First-principles data

[harmonic transition-state theory on r2SCAN+rVV10//rev-vdW-DF2] reaction of adsorbed BCl with adsorbed H to form adsorbed HCl and adsorbed B on ruthenium (0001) (remark: the same calculation in rev-vdW-DF2 missed its lab check on barriers; only an estimate, as no saddle converged): log10 of the forward rate constant in s⁻¹ at 200 °C, per site at unit coverages = -8.5, log10 of the forward rate constant in s⁻¹ at 300 °C, per site at unit coverages = -4.6, log10 of the forward rate constant in s⁻¹ at 400 °C, per site at unit coverages = -1.8, 300 °C reverse rate constant per site at unit coverages, log10(k/s⁻¹) = 9.1
[transition-state theory on HSE06-D3(BJ)//r2SCAN+rVV10] amorphous HfO2 film surface with an areal OH density of 6.7/nm², reaction C6H6N* + H2 → aniline + H* at a full inhibitor layer of aniline (bound by aniline + OH* → C6H6N* + H2O; 4.2 per nm²), lateral cell area 1.19 nm², under 10 Pa of gas (remark: r2SCAN+rVV10 missed its lab check on layers' densities and losses; a lower path may exist; one patch of a glass that a learned potential made): Arrhenius Ea of the reaction from the adsorbed state at 250 °C = 0.99 eV, log k (base 10, k in s⁻¹) for the surface reaction from the adsorbed state at 250 °C = 2.2, log10 of the rate constant of the reverse reaction in s⁻¹ at 250 °C = 12.8, log10 of the reactive sticking probability at 250 °C = -13.1
[r2SCAN-D4//PBE0-D3(BJ)] the gas-phase reaction SeMeI → SeMe + I (remark: spin-orbit coupling is treated only roughly): bond dissociation enthalpy at 298 K = 172.1 kJ/mol
[HSE06] YAG (Al5O12Y3), interstitial Mo atom (Mo_i) (remark: a lower state may be missing; a further charge may be stable; this method missed its lab check): lower end of the stable charge-state range = 0.00 e
[r2SCAN+rVV10] one Au atom on free-standing pristine monolayer 1H-WSe2, at 4% biaxial tension, where it lands, in a periodic sheet of 81 atoms: energy of the highest occupied state referenced to the atom-side vacuum level = -5.04 eV, absolute LUMO level on the vacuum scale, atom side = -4.51 eV
[r2SCAN+rVV10] amorphous SiO2 with 4.1 OH per nm², carrying the product of O-H* + MoO2Br2 → O-MoO2Br* + HBr, reaction MoO2Br* + H2 → MoHO2* + HBr, 1.45 nm² cell (remark: not checked against measurements; one patch of a glass that a learned potential made; the reference surface relaxed to a lower form; the slab has a lower form): reaction energy to the adsorbed products, relative to the separated reactants = 1.13 eV, ΔE_rxn (separated reactants → separated products) = 1.45 eV, byproduct desorption energy, E_des = 0.33 eV
[DD-r2SCAN] InGaZnO4 (space group P2/m), Al on Ga's site next to interstitial O, with its cations ordered, in its lowest form at each charge (remark: not checked against measurements): lowest of the three principal elastic dipole components, charge +2, Fermi level pinned to the VBM (positive = lattice dilation) = 2.3 eV, intermediate principal value of the force dipole tensor (elastic dipole, positive for dilation of the crystal) in the +2 charge state, EF at the valence band top = 14.9 eV, maximum eigenvalue of the elastic dipole tensor Pij for q = +2 and EF = E_VBM (positive = expansive) = 21.3 eV
[B2GP-PLYP-D3(BJ)//ωB97X-D3(BJ)] the gas-phase dissociative ionization e⁻ + Al(OEt)2 → Al(OEt) + OEt⁺ (rearranged) + 2 e⁻ (remark: not checked against measurements): 0 K thermochemical threshold energy = 9.04 eV
[transition-state theory on ωB97M-V//PBE0-D3(BJ)] gas-phase reaction GeH3Et → GeH2 + C2H6 (remark: not checked against measurements): log10(k∞/s⁻¹) at 200 °C = -14.0, log10(k∞/s⁻¹) at 300 °C = -9.1, log10(k∞/s⁻¹) at 400 °C = -5.7
[PBE0-D3(BJ)] gaseous Ru(hfac)2, hfac: hexafluoroacetylacetonato: dipole moment = 0.01 D, highest occupied molecular orbital (HOMO) energy = -6.95 eV, calculated HOMO-LUMO energy gap = 3.36 eV, zero point energy = 356.6 kJ/mol, S⦵(298 K) = 708 J/(mol K), harmonic frequency of the strongest IR band = 1208 1/cm
[harmonic transition-state theory on rev-vdW-DF2] the reaction CH3N(CH2)CHC(CH2)O* → CH3NCHC(CH2)O* + CH2* on Ni-terminated δ-Ni2Si(100) (axes b < a < c) (remark: this method missed its lab check on barriers): log10 of the rate constant of the forward reaction in s⁻¹ at 200 °C = 2.1, log10 of the rate constant of the forward reaction in s⁻¹ at 300 °C = 4.0, log10 of the rate constant of the forward reaction in s⁻¹ at 400 °C = 5.4, 300 °C reverse rate constant per site at unit coverages, log10(k/s⁻¹) = 2.1
[HSE06 on r2SCAN+rVV10 geometries] bilayer heterojunction with a WS2 top layer and a polar CuBiP2S6 bottom layer, 2×2 WS2 on the Cu-free side of a 1×1 polar layer, the latter strained to match with its dipole pointing away from the interface (remark: not checked against measurements): calculated band gap = 2.1 eV
[HSE06-D3(BJ)//r2SCAN+rVV10] a-AlOF, ligand transfer F* + Hacac → acac* + HF, which hands acac to a top Al atom (originally bonded to 4 F and 2 O), 1.39 nm² supercell (remark: not checked against measurements; includes a rearrangement after desorption; one site of one small amorphous model; other bonds change too; the product has a lower form; the starting site has a lower form): reaction energy of the product desorption step = -0.47 eV
[r2SCAN+rVV10] Cu (111), bare, reaction HfCpCl3 → Hf(C5H5)Cl2* + Cl* (HfCpCl3 = trichloro(cyclopentadienyl)hafnium) at a full inhibitor layer of butanethiol (bound by BuSH → C4H9S* + ½ H2; 6.1 per nm²), less one molecule per cell,, surface cell area 1.48 nm² (remark: not checked against measurements): transition-state energy relative to the separated reactants = 1.89 eV, activation barrier relative to the adsorbed state = 2.46 eV, change in transition-state energy on inhibition, inhibited minus uninhibited, most favourable site on each surface = 2.97 eV
[r2SCAN-D4/SMD//B3LYP-D4 with 12 explicit outer waters] formation of [Hf(C2H2O3)(OH)2(H2O)3] and H2O from [Hf(OH)4(H2O)2] and C2H4O3 in aqueous solution, ligand, in any protonation state: glycolate (remark: not checked against measurements, and ωB97M-V/SMD's mean absolute error on binding constants is 1.8 log units): log10 equilibrium constant (25 °C) = 7.4
[HSE06 on r2SCAN geometries] amorphous In-Ga-Zn oxide (In:Ga:Zn = 1:3:2), O vacancy holding one H (charge 0; as H on metal; the missing O was bonded to 2 Ga and 1 Zn; nearest metals Ga at 1.7 Å, Zn at 1.9 Å, Ga at 1.9 Å, Ga at 2.9 Å and Zn at 3.5 Å) (remark: not checked against measurements; a learned potential made the glass; this form is never the stable one in HSE06): overall ESR hyperfine broadening from In, Ga and H nuclei (standard deviation σ) = 96.2 mT, RMS field spread σB of the whole In, Ga and H EPR hyperfine pattern about its center of gravity (largest single-nucleus contribution excluded) = 20.7 mT, spin PR (fraction of the ~170-atom supercell) = 0.037
[r2SCAN+rVV10//rev-vdW-DF2] the reaction CH3CH(CH)NCH* → CH3CHCH* + HCN* on Al/Co-terminated CoAl(110) (remark: not checked against measurements; the slab's lower magnetic state isn't used): ΔE_rxn (species adsorbed separately) = -1.00 eV
[scalar-relativistic Hartree-Fock] an isolated pair of neutral C and Ru atoms, lowest electronic state found, spin-unrestricted (remark: unlike r2SCAN's): number of unpaired electrons (nα − nβ) at r = 0.2 Å = 2, number of unpaired electrons (nα − nβ) at r = 1.1 Å = 2, number of unpaired electrons (nα − nβ) at r = 1.2 Å = 2, number of unpaired electrons (nα − nβ) at r = 1.3 Å = 2, number of unpaired electrons (nα − nβ) at r = 1.4 Å = 2
[LDA] TiO2 in the rutile structure with Ti partially replaced by Ga and Sb (1 and 1, respectively, in 8 formula units), lowest-energy ordering found, stress-free Imm2 structure, ideal rutile setting with a ≤ b, clamped single-domain response at 0 K (remark: the same calculation in r2SCAN+rVV10 missed its lab check; undoped rutile TiO2 comes out much too soft): lowest principal static dielectric constant = 105, second-largest principal static dielectric constant = 111, static relative permittivity εr (maximum principal value) = 113
[LAK] a Mo vacancy in a stack of amorphous Al2O3 between Mo(110) electrodes with 6.2 more O per nm², in the electrode's outer plane at interface 1, at a site bonded to 6 Mo + 3 O, 8.9×10¹³ per cm² (remark: one site in one model; not checked against measurements): formation energy at the electrode's Fermi level (against bcc Mo) = 1.22 eV
[r2SCAN + T-matrix and Boltzmann transport] zincblende BP (space group F-43m, cubic), In replacing B (In_B), neutral defects at 1e20 cm⁻³ (remark: this method missed its lab check): thermal conductivity (lattice part, 200 K) = 192 W m⁻¹ K⁻¹, thermal conductivity (lattice part, 400 K) = 109 W m⁻¹ K⁻¹, thermal conductivity (lattice part, 600 K) = 81.6 W m⁻¹ K⁻¹
[RPA@PBEsol//r2SCAN+rVV10] MoO2Cl2 adsorbed on bare TiN(100), coverage 0.86 per nm², intact (remark: not checked against measurements): binding energy to the surface (negative if bound) = -4.35 eV
[LC-ωPBE-D3(BJ)/SMD//B3LYP-D4] wet-etch step in which HF in water breaks the Si-C bond of the SiC or SiCO model cluster Si(OH)3-C(SiH3)3, 3 added explicit waters, c(etchant) = 1 mol/L, along the associative path (remark: this method missed its lab check; no saddle was found, so a constrained structure stands in for it): Gibbs energy of the second transition state relative to the separated reactants (Si-C breaks, 25 °C) = 122.1 kJ/mol
[LC-ωPBE-D3(BJ)/SMD//B3LYP-D4] the aqueous cleavage of the Si-N bond of Si(NH2)2F-NHSiH3 (a cluster model of silicon nitride) by water (helped by NH4⁺), 3 further explicit waters, etchant at 1 mol/L, associative path (remark: this method missed its lab check): ΔGRC relative to isolated reactants (T = 25 °C) = 27.2 kJ/mol, activation free energy from the separated reactants to the first transition state (Si–O bond formation) at 25 °C = 47.8 kJ/mol, ΔG of the first intermediate (adduct) vs. separated reactants at 25 °C = 34.3 kJ/mol, Gibbs free energy of the second transition state (H transfer) relative to the separated reactants at 25 °C = 39.7 kJ/mol, ΔG of the second intermediate vs. separated reactants (adduct, 25 °C) = 31.0 kJ/mol, free energy of the third transition state (2 hydrogen transfers) relative to the isolated reactants at 25 °C = 32.7 kJ/mol